Calculations on a Zn atom (bonded to 4 O; 3.95 Å from the defect) at interstitial H (charge +1; as a hydroxyl; nearest metals Zn at 2.5 Å, Zn at 2.6 Å, In at 2.8 Å, Zn at 2.9 Å and Zn at 3.0 Å) in amorphous In-Ga-Zn oxide (In:Ga:Zn = 2:1:2) with LAK on r2SCAN geometries (remark: such values missed their lab check; a learned potential made the glass) yield a quadrupole coupling C_Q of ⁶⁷Zn of 22.0 MHz.
With r2SCAN, we obtain for TaN (P-6m2) (WC-type structure, in tension along [2-1-10], other stresses relaxed) a Young's modulus (at small strain) of 595 GPa.
Calculations on an O atom (neighbours In at 2.13 Å (which has 5 O), In at 2.15 Å (6 O), In at 2.23 Å (6 O), In at 2.35 Å (6 O)) in amorphous In2O3 (defect-free, quenched sample 1, 1 eV broadening, energy scale calibrated to ZnO's measured peak) with r2SCAN with a full core hole (remark: not checked against measurements; a learned potential made the glass) yield a peak cross-section of the O K-edge absorption (1st of 2 peaks) of 0.98 Mb and a peak cross-section of the O K-edge absorption (2nd of 2 peaks) of 0.90 Mb.
Calculations on interstitial H in amorphous InGaZnO4 (Fermi level at the conduction band minimum, against ½H2) with r2SCAN (remark: a learned potential made the glass; not checked against measurements; some of its traps are shallow in r2SCAN, and may ionise in a larger cell) yield a standard deviation over sites of the formation energy (charge -1) of 0.34 eV.